CaPd6Al12 intermetallic [R-3m, rhombohedral] / r²SCAN / states at the Fermi level 0.22 per eV per atom
tantalum molybdenum selenide (Ta4MoSe10) [R3m, rhombohedral] / r²SCAN+rVV10 / states at the Fermi level 0.39 per eV per atom
copper platinum oxide (Cu3PtO6) [P1, triclinic] / r²SCAN+U / states at the Fermi level 0.15 per eV per atom
lanthanum rhodium telluride (LaRhTe) [P3m1, trigonal] / r²SCAN / states at the Fermi level 0.26 per eV per atom
barium palladium arsenide (Ba2Pd6As3) [P-62m, hexagonal] / r²SCAN / states at the Fermi level 0.24 per eV per atom
ZrFeIr intermetallic [Imma, orthorhombic] / r²SCAN / states at the Fermi level 0.54 per eV per atom
Pd3CuZn2 intermetallic [P4/mmm, tetragonal] / r²SCAN / states at the Fermi level 0.24 per eV per atom
Pt3Sb2S2 [I213, cubic] / r²SCAN / states at the Fermi level 0.20 per eV per atom
strontium silver tin germanide (SrAg2SnGe) [I4mm, tetragonal] / r²SCAN / states at the Fermi level 0.30 per eV per atom
titanium chromium carbide (Ti4CrC5) [R-3m, rhombohedral] / r²SCAN / states at the Fermi level 0.28 per eV per atom
FeNiSn4 intermetallic [P4/mcc, tetragonal] / r²SCAN / states at the Fermi level 0.31 per eV per atom
Sc2CuIn8 [P4/mmm] / r²SCAN / states at the Fermi level 0.39 per eV per atom
ScFeGa5 intermetallic [P4/mmm, tetragonal] / r²SCAN / states at the Fermi level 0.26 per eV per atom
V2MoB6 [P6/mmm] / r²SCAN / states at the Fermi level 0.36 per eV per atom
Mg4Zr intermetallic [I4/mmm, tetragonal] / r²SCAN / states at the Fermi level 0.48 per eV per atom
palladium gold boride (Pd12AuB4) [Im-3, cubic] / r²SCAN / states at the Fermi level 0.40 per eV per atom